Simulation summary

| crystal | case | method | remark | passivation reaction energy (negative if exothermic) exchanging atoms with H2 molecules (Fermi level at mid-gap of 4H-SiC) [eV] |
|---|---|---|---|---|
| O vacancy with added 2 H near the interface of SiO2 on the polar faces of 4H-SiC (model 3) | d = 0.8 Å into a-SiO2 from interface 1, 4H-SiC(0001) Si face / a-SiO2 | r²SCAN | one site in one model; not checked against measurements | -0.48 |